First-principles data

r2SCAN on r2SCAN+rVV10 geometries gives a surface Ti atom (bonded to 2 F and 4 O, and to O of the adsorbate; 1.5 Å below the adsorbate-free surface's top heavy atom) beside intact adsorbed MeOH on fluorinated anatase TiO₂(101) slab with F densities of 5.2 nm⁻² (terminal) and 5.2 nm⁻² (bridging) (coverage 0.86 per nm²) a Bader charge of Ti (ground state) of 2.38 e and a Bader charge of Ti (with the core hole, counting its charge) of 2.17 e.

r2SCAN on r2SCAN+rVV10 geometries gives a surface Ti atom (bonded to 5 N, and to O of the adsorbate; 0.1 Å below the adsorbate-free surface's top heavy atom; one of 4 alike) beside the adsorbed product of the step W(CO)6 → W(CO)5* + CO* on bare TiN(100) (coverage 0.86 per nm²) (remark: the program warned about the relaxation's electronic state; the product may have lower forms) a Bader charge of Ti (ground state) of 1.90 e and a Bader charge of Ti (with the core hole, counting its charge) of 1.52 e.